First-principles data

The recoil ejection of Cl from the surface of α-quartz SiO2(0001) with 9.7 geminal silanols per nm², then modified (OH replaced by Cl: 0.7 per nm²) (kick along the outward normal to the Cl atom, which has 1 Cl-Si bond to the surface and is outermost, 1.44 nm² cell at 0 K) was studied in r2SCAN+rVV10 on r2SCAN geometries (remark: not checked against measurements), where its rigid dissociation energy for loss of neutral Cl (no atoms relaxed) equals 5.18 eV.